When one CO2 molecule in silicon oxycarbide (amorphous, 9 at% C, 0 at% H, model formula Si42C10O64) (at the limiting aperture of a single model cell, centered 2.83 Å from the closest atom of the undeformed glass, with a nearest contact of 2.84 Å from diffusant C to network O) is calculated with r2SCAN+rVV10 (remark: the glass is a bond-switching model; for the intact gas, which may also react with the glass; one of the path's saddles is unconfirmed, so the barrier may be too low), the length of the hop over the barrier is 2.8 Å, the largest net move of an atom of the glass in the hop over the barrier is 0.0 Å, the barrier of that single hop from its shallower side (at coarser settings) is 0.07 eV and the barrier of that single hop from its deeper side (at coarser settings) is 0.13 eV.
When one NO molecule in hydrogenated a-SiCN containing 39 atom % H (Si36N22C28H54 supercell) (at the limiting aperture of a single model cell, centered 1.95 Å from the closest atom of the undeformed glass, with a nearest contact of 2.12 Å from diffusant N to network H) is calculated with r2SCAN+rVV10 (remark: the glass is a bond-switching model; the search can miss sites where the gas takes an electron or reacts), the length of the hop over the barrier is 3.6 Å, the largest net move of an atom of the glass in the hop over the barrier is 0.6 Å, the barrier of that single hop from its shallower side (at coarser settings) is 0.23 eV and the barrier of that single hop from its deeper side (at coarser settings) is 0.37 eV.
When one CO2 molecule in amorphous SiO2 of low density (at one cell's bottleneck, in a ring of 9 Si and 9 O atoms, centred 2.83 Å from the nearest atom of the undisturbed glass, closest contact C to O 2.89 Å) is calculated with r2SCAN+rVV10 (remark: the glass is a bond-switching model), the length of the hop over the barrier is 2.7 Å, the largest net move of an atom of the glass in the hop over the barrier is 0.1 Å, the barrier of that single hop from its shallower side (at coarser settings) is 0.11 eV and the barrier of that single hop from its deeper side (at coarser settings) is 0.18 eV.
When one CH4 molecule in B- and P-doped silica glass with B:P:Si = 3:2:14 (simulated as Si28B6P4O75) (migration bottleneck in a single cell, within a ring of 4 Si, 1 B, 2 P and 7 O, nearest atom of the unperturbed glass 1.94 Å from the center, H–O the shortest contact at 2.14 Å) is calculated with r2SCAN+rVV10 (remark: the glass is a bond-switching model), the length of the hop over the barrier is 5.0 Å, the largest net move of an atom of the glass in the hop over the barrier is 1.3 Å, the barrier of that single hop from its shallower side (at coarser settings) is 1.67 eV and the barrier of that single hop from its deeper side (at coarser settings) is 1.71 eV.
When one Ar atom in a-SiN:H ([H] = 20 at.%, cell composition Si44N62H26) (at the diffusion-path bottleneck for a single cell, surrounding ring of 7 Si and 7 N, nearest atom of the undisturbed glass 1.72 Å from the centre, closest gas–glass pair Ar–H at 2.33 Å) is calculated with r2SCAN+rVV10 (remark: the glass is a bond-switching model; bonds of the glass change), the length of the hop over the barrier is 5.9 Å, the largest net move of an atom of the glass in the hop over the barrier is 0.9 Å, the barrier of that single hop from its shallower side (at coarser settings) is 1.55 eV and the barrier of that single hop from its deeper side (at coarser settings) is 2.24 eV.
We ran r2SCAN+rVV10 on one Kr atom in porous methylated silica glass (SiCOH) containing two CH3 groups per three Si (modeled by Si27C18O45H54) (at the limiting aperture of a single model cell, centered 2.49 Å from the closest atom of the undeformed glass, with a nearest contact of 2.95 Å from diffusant Kr to network H) (remark: the glass is a bond-switching model) and found that its length of the hop over the barrier is 2.3 Å, its largest net move of an atom of the glass in the hop over the barrier is 0.7 Å, its barrier of that single hop from its shallower side (at coarser settings) is 0.00 eV and its barrier of that single hop from its deeper side (at coarser settings) is 0.08 eV.
When one H2O molecule in amorphous Si4O5N2 (at one cell's bottleneck, in a ring of 6 Si, 3 N and 3 O atoms, centred 1.77 Å from the nearest atom of the undisturbed glass, closest contact H to N 1.87 Å) is calculated with r2SCAN+rVV10 (remark: a learned potential made the glass; for the intact gas, which may also react with the glass), the length of the hop over the barrier is 2.1 Å, the largest net move of an atom of the glass in the hop over the barrier is 0.6 Å, the barrier of that single hop from its shallower side (at coarser settings) is 0.03 eV and the barrier of that single hop from its deeper side (at coarser settings) is 0.69 eV.
When one Cl2 molecule in glassy phosphosilicate network of composition Si32P4O74 with 0.125 P atoms per Si (single-cell bottleneck in a ring containing 8 silicon, 1 phosphorus and 9 oxygen atoms, center-to-nearest-atom distance 2.17 Å in the pristine glass, closest approach 2.72 Å between Cl and O) is calculated with r2SCAN+rVV10 (remark: the glass is a bond-switching model), the length of the hop over the barrier is 1.9 Å, the largest net move of an atom of the glass in the hop over the barrier is 1.1 Å, the barrier of that single hop from its shallower side (at coarser settings) is 0.25 eV and the barrier of that single hop from its deeper side (at coarser settings) is 0.46 eV.
When one N2 molecule in amorphous SiBCN with 8 at.% H (Si28B24N54C8H10 model) (one simulation cell's bottleneck, Si5B2N7 ring, centered 1.59 Å from the closest atom of the pristine glass, closest contact N···H = 1.93 Å) is calculated with r2SCAN+rVV10 (remark: the glass is a bond-switching model; for the intact gas, which may also react with the glass), the length of the hop over the barrier is 7.1 Å, the largest net move of an atom of the glass in the hop over the barrier is 0.0 Å, the barrier of that single hop from its shallower side (at coarser settings) is 1.64 eV and the barrier of that single hop from its deeper side (at coarser settings) is 1.68 eV.
We ran r2SCAN+rVV10 on one Ne atom in amorphous phase of TiO2 (bottleneck geometry for a single cell: centre to nearest atom of the empty glass 1.62 Å, ring composition 7 Ti and 7 O, shortest guest–glass separation Ne···O 2.18 Å) (remark: a learned potential made the glass; bonds of the glass change; the barrier is only a lower bound for its path) and found that its length of the hop over the barrier is 2.2 Å, its largest net move of an atom of the glass in the hop over the barrier is 0.8 Å, its barrier of that single hop from its shallower side (at coarser settings) is 0.11 eV and its barrier of that single hop from its deeper side (at coarser settings) is 0.12 eV.
We ran r2SCAN+rVV10 on one HCl molecule in hydrogenated amorphous SiC with 42 atomic percent hydrogen (simulated as Si40C44H60) (at the migration bottleneck of one glass model, centred 1.55 Å from the nearest atom before gas insertion, tightest contact 1.39 Å from guest H to host H) (remark: the glass is a bond-switching model; for the intact gas, which may also react with the glass) and found that its length of the hop over the barrier is 3.9 Å, its largest net move of an atom of the glass in the hop over the barrier is 0.7 Å, its barrier of that single hop from its shallower side (at coarser settings) is 0.29 eV and its barrier of that single hop from its deeper side (at coarser settings) is 0.97 eV.
When one HF molecule in organosilicate glass (SiCOH) with CH2 as a quarter of its bridges (modelled as Si32C16O48H32) (at one cell's bottleneck, in a ring of 9 Si, 3 C and 6 O atoms, centred 1.52 Å from the nearest atom of the undisturbed glass, closest contact F to H 2.17 Å) is calculated with r2SCAN+rVV10 (remark: the glass is a bond-switching model), the length of the hop over the barrier is 1.5 Å, the largest net move of an atom of the glass in the hop over the barrier is 0.8 Å, the barrier of that single hop from its shallower side (at coarser settings) is 0.16 eV and the barrier of that single hop from its deeper side (at coarser settings) is 0.29 eV.
We ran r2SCAN+rVV10 on one NH3 molecule in organosilicate glass (SiCOH) with one methyl group to three Si (modelled as Si30C10O55H30) (at one cell's bottleneck, centred 1.25 Å from the nearest atom of the undisturbed glass, closest contact H to O 2.10 Å) (remark: the glass is a bond-switching model; a lower path may be missing) and found that its length of the hop over the barrier is 5.5 Å, its largest net move of an atom of the glass in the hop over the barrier is 1.5 Å, its barrier of that single hop from its shallower side (at coarser settings) is 0.22 eV and its barrier of that single hop from its deeper side (at coarser settings) is 0.75 eV.
When one H2O molecule in amorphous phase of Al2SiO5 (single-cell bottleneck in a ring containing 3 aluminum, 4 silicon and 7 oxygen atoms, center-to-nearest-atom distance 1.45 Å in the pristine glass, closest approach 1.71 Å between H and O) is calculated with r2SCAN+rVV10 (remark: a learned potential made the glass; for the intact gas, which may also react with the glass), the length of the hop over the barrier is 3.7 Å, the largest net move of an atom of the glass in the hop over the barrier is 0.4 Å, the barrier of that single hop from its shallower side (at coarser settings) is 0.96 eV and the barrier of that single hop from its deeper side (at coarser settings) is 1.38 eV.
When one He atom in fluorosilicate glass (SiOF) with 7% F (modelled as Si36F8O68) (at one cell's bottleneck, in a ring of 9 Si and 9 O atoms, centred 1.73 Å from the nearest atom of the undisturbed glass, closest contact He to F 2.23 Å) is calculated with r2SCAN+rVV10 (remark: the glass is a bond-switching model), the length of the hop over the barrier is 4.4 Å, the largest net move of an atom of the glass in the hop over the barrier is 0.3 Å, the barrier of that single hop from its shallower side (at coarser settings) is 0.13 eV and the barrier of that single hop from its deeper side (at coarser settings) is 0.28 eV.
We ran r2SCAN+rVV10 on one Ar atom in amorphous HfO2 (at one cell's bottleneck, in a ring of 4 Hf and 4 O atoms, centred 1.78 Å from the nearest atom of the undisturbed glass, closest contact Ar to O 2.40 Å) (remark: a learned potential made the glass; bonds of the glass change; a lower path may be missing) and found that its length of the hop over the barrier is 3.4 Å, its largest net move of an atom of the glass in the hop over the barrier is 1.3 Å, its barrier of that single hop from its shallower side (at coarser settings) is 1.25 eV and its barrier of that single hop from its deeper side (at coarser settings) is 1.44 eV.